{"compound": "surface-hydroxylated m-HfO2(-111) (2.3 OH_t and 2.3 OH_br per nm²)", "system": "Si atom (in C4H12NSi; bonded to 2 H and N, and to O of the surface) of the adsorbed product of the step O-H* + SiH2(NEt2)2 → O-SiH2(NEt2)* + HNEt2, coverage = 0.76/nm2", "method": "HSE06 ΔSCF on r2SCAN+rVV10 geometries", "remark": "not checked against measurements; the product may have lower forms", "core-level Si 2p3/2 binding-energy shift (relative to Si bonded to 2 H and 2 N in gaseous SiH2(NEt2)2) [eV]": 0.06}